Computed values

formula & system & method & remark & energy relative to the polar orthorhombic Pca2_1 phase [meV per formula unit] \\
\hline
t-ZrO₂ (space group P42/nmc) co-doped with 6.25% Gd and 3.12% Si on cation sites plus 1.56% compensating V_O per O site & stress-free, one quasi-random Zr29Gd2SiO63 cell & DFT-LDA & the same calculation in r2SCAN+rVV10 missed its lab check & -51.5 \\
Ni-doped, O-deficient tetragonal HfO₂ (P42/nmc) with Ni on 9.38% of cation sites and compensating vacancies on 4.69% of O sites & stress-free, one quasi-random Hf29Ni3O61 cell & r²SCAN & the same calculation in r2SCAN+rVV10 missed its lab check; the tetragonal cell is distorted, and is tetragonal only on average & -12.4 \\
P42/nmc HfO₂ with 6.25 cation% Ce layered plane by plane into adjacent cation planes normal to the polar phase's c-axis & stress-free, Hf30Ce2O64 cell & HSE06 on r²SCAN+rVV10 geometries & the same calculation in r2SCAN+rVV10 missed its lab check & 61.8 \\
vacancy-compensated antipolar Pbca-ZrO₂ (12.5 cation% Y, 6.25 cation% Si, 3.12% of O sites vacant) & stress-free, one quasi-random Zr26Y4Si2O62 cell & DFT-LDA & not checked against measurements & 9.8 \\
HfO₂ (Pbcn, SG 60) with beryllium at 6.25% of cation sites, charge neutrality being kept by oxygen vacancies at 3.12% of oxygen sites & stress-free, one quasi-random Hf30Be2O62 cell & r²SCAN+rVV10 & not checked against measurements & 65.3 \\
vacancy-compensated antipolar Pbca-Hf₀.₅Zr₀.₅O₂ (6.25 cation% Al, 3.12 cation% Ce, 1.56% of O sites vacant) & stress-free, one quasi-random Zr15Hf14Al2CeO63 cell & r²SCAN & not checked against measurements & -4.3 \\
tetragonal (P42/nmc) ZrO2 with Sb on 12.5% of the cation sites and compensating vacancies on 3.12% of the O sites & stress-free, one quasi-random Zr28Sb4O62 cell & DFT-LDA & the same calculation in r2SCAN+rVV10 missed its lab check; the tetragonal cell is distorted, and is tetragonal only on average & -38.6 \\
tetragonal (P42/nmc) HfO2 with Ce on 6.25% of the cation sites & stress-free, one quasi-random Hf30Ce2O64 cell & r²SCAN+rVV10 & this method missed its lab check & 67.2 \\